DFT results

frohbergite (FeTe$_2$) | r²SCAN | a-axis length: 5.243 angstrom | unit-cell edge length b: 6.241 angstrom | unit cell dimension c: 3.877 angstrom | ρ: 8.142 g/cm^3 | average nearest-neighbor distance: 2.552 angstrom | smallest first-neighbour distance of tellurium: 2.552 angstrom [lab value: a = 5.26 Å (ε, oP6, on the paper's own axes), density 8.094 g/cm³ (frohbergite, X-ray)]
Ga2SSe2 (space group Imm2) | TASK | m$_e$*: 0.26 m_0
Li$_2$BaS$_2$ (space group P$\bar{3}$m1) | r²SCAN | isotropic average of the lattice thermal conductivity tensor at 300 K: 3.186 W m⁻¹ K⁻¹ | κ$_{lat}$ ⊥ c at 300 K: 2.981 W m⁻¹ K⁻¹ | κ$_L$,c(300 K): 3.596 W m⁻¹ K⁻¹ | directionally averaged lattice thermal conductivity at 300 K without isotope scattering: 3.204 W m⁻¹ K⁻¹
SrMgZnGa2 (space group I-4m2), +1.5% biaxial strain in the (110) plane | GGA-PBEsol | lowest zone-center optical phonon frequency (negative if imaginary): 89.74 cm⁻¹
TaZnGe$_2$ (space group P4/mmm) | PET-OMAD-S (machine-learned potential) | enthalpy of formation: 0.05 eV atom⁻¹
Cs$_2$KNaOAt$_2$ (space group Immm) | PET-MAD-S 1.6 (machine-learned potential) | bulk modulus B$_0$: 11 GPa
Ag$_2$CuIn (space group P4/mmm) | r²SCAN | volume per atom: 16.9 Å³ per atom
CsRbCa$_2$P$_2$ (space group P4mm) | GGA-PBEsol | hole effective mass m$_h$* harmonically averaged over directions: 0.782 m_0 | VRH shear modulus G: 11.92 GPa | Young's modulus (Voigt–Reuss–Hill average): 30.78 GPa | second-order elastic constant C$_{11}$: 50.91 GPa | second-order elastic constant C$_{12}$: 7.22 GPa
LaHf2Zn3In6 (space group C2/m) | GGA-PBEsol | polycrystalline transverse sound velocity: 2.250 km s⁻¹ | θ$_D$^el: 270.8 K
Sn3Bi2Se6 (space group P-31m) | r2SCAN+rVV10 | electronic DOS in a window of about ±0.4 eV centered on the Fermi energy: 0.126 states/eV per atom
ScCuGa2 (space group R-3m) | r²SCAN | phonon contribution to the basal-plane electrical resistivity at 300 K: 17.25 μΩ-cm | ρ$_{ph}$(300 K) along c: 23.33 μΩ-cm | electron-phonon coupling constant λ: 0.414 | average distance an electron travels between collisions at 300 K: 7.412 nm
TaNb2Mo5 (space group I4/mmm), on the lattice of TaW2Mo5 | LDA | electronic DOS in a window of about ±0.2 eV centered on the Fermi energy: 0.505 states/eV per atom
Co$_2$HfGa (space group P4/mmm), +3% biaxial strain parallel to (001) | WC | net magnetization: 0.14 μB/atom [lab value: unstrained Co2HfGa (Fm-3m): saturation moment per atom 0.135 μB (at 4.2 or 5 K)]
Ba$_5$Se$_4$Te (space group I4/m) | GGA-PBEsol | enthalpy of formation: -2.00 eV atom⁻¹
PtNi$_3$ (space group R$\bar{3}$m), +1.5% [1$\bar{1}$00]/[0001] shear strain | vdW-DF2 | electronic DOS in a window of about ±0.2 eV centered on the Fermi energy: 1.696 states/eV per atom | average Fermi velocity: 2.469 10⁵ m/s | spin polarization P close to the Fermi level: -75.77 % | maximum local spin moment: 0.706 Bohr magnetons | strain energy: 0.582 meV per atom | shear stress σ$_s$: 0.906 GPa
MoPdZn$_2$ (space group P4/mmm) | r2SCAN+SOC | enthalpy of formation: -0.17 eV atom⁻¹
Ca$_2$Rh$_3$Zn (space group R$\bar{3}$m) | PBEsol+DMFT | long-time d-shell moment in the paramagnet (maximum over sites): 0.109 Bohr magnetons | largest instantaneous d-shell magnetic moment: 1.086 Bohr magnetons | m*/m$_{band}$: 1.210
Ba$_4$TeSe$_3$ (space group R$\bar{3}$m) | PET-MAD-S 1.6+D3(BJ) (machine-learned potential) | lowest zone-center optical phonon frequency (negative if imaginary): 47.60 cm⁻¹
In$_7$PAs$_6$ (space group R3m), +2% strain along [11$\bar{2}$0], no Poisson relaxation | r²SCAN | average nearest-neighbor distance: 2.635 angstrom | smallest first-neighbour distance of indium: 2.574 angstrom | distance from In to its farthest first-shell neighbor: 2.662 angstrom
La2Al2TeSe3 (space group Pm) | optPBE-vdW | m$_e$*: 0.88 m_0
BiRhI$_6$ (space group C2), -0.75% strain applied along the [100] axis | HSE06+D3(BJ) | calculated lowest direct bandgap: 1.998 eV | strain energy: 0.175 meV per atom | uniaxial stress (tension positive): -0.214 GPa
CoGe$_2$ (space group Fm$\bar{3}$m) | r²SCAN | ρ: 7.718 g/cm^3 | average nearest-neighbor distance: 2.425 angstrom | a-axis length: 5.601 angstrom | closest interatomic contact involving cobalt: 2.425 angstrom [lab value: CoGe2 (face-centered orthorhombic): density 7.5 g/cm³]
HfRhPtAu (space group Pmmm) | optB86b-vdW | calculated electronic band gap: 0.00 eV
SrMgCuZn (space group R3m) | HSE | electronic DOS in a window of about ±0.2 eV centered on the Fermi energy: 0.495 states/eV per atom | average Fermi velocity: 6.733 10⁵ m/s